First-principles data

Compound  System  Theory  Remark  Result
a-TiO2 slab with 4.1 surface OH per nm²  reaction O-H* + SiMe2(NMe2)2 → O-SiMe2(NMe2)* + HNMe2 (SiMe2(NMe2)2 = bis(dimethylamino)dimethylsilane), supercell area 1.46 nm², p_gas = 10 Pa  transition-state theory on HSE06-D3(BJ)//r2SCAN+rVV10  r2SCAN+rVV10 missed its lab check on sticking probabilities; one patch of a glass that a learned potential made; the saddle may be that of another motion  Arrhenius activation energy Ea with the adsorbed state as initial state, T = 250 °C 0.29 eV; log10 of the forward rate constant from the adsorbed state (s⁻¹) at 250 °C 8.7; log10 of the reverse rate constant in s⁻¹ at 250 °C -2.2; log10 of the fraction of impinging molecules that react at 250 °C -0.9
hydrogen-terminated silicon (100)-(2×1) with one hydrogen atom at each end of every dimer  band of the C-H stretch of CH bonded to two C and Hf (5 modes per cell) at the reacting site after the step Si-H* + HfCp(NMe2)3 → Si-Hf(C5H5)(NMe2)2* + HNMe2, supercell cross-section 1.2 nm²  DFT-PBEsol  not checked against measurements; the product may have lower forms; rough, from few k-points  integrated IR absorption intensity per cell, summed over both in-plane polarisations 14 km/mol